zinc indium gallium oxide (ZnInGaO$_{4}$) (space group R3m), O-site As (As$_\text{O}$), ordered structure, O site coordinated by 1 Ga and 3 Zn, neutral charge state, 1 unpaired electron by DFT (PBEsol) -> smallest eigenvalue of the on-site force-constant matrix of As 10.4 eV/Å², on-site force constant of As along the intermediate principal axis 12.2 eV/Å², on-site spring constant k$_{max}$ of arsenic in the direction of greatest stiffness 13.0 eV/Å²
beta-Si3N4 (space group P63/m), As on N's site, 6h N site, charge -2, As relaxed off the site by HSE06 hybrid DFT (remark: its small supercell probably lowers the symmetry) -> smallest eigenvalue of the on-site force-constant matrix of As 7.5 eV/Å², on-site force constant of As along the intermediate principal axis 21.4 eV/Å², on-site spring constant k$_{max}$ of arsenic in the direction of greatest stiffness 30.7 eV/Å²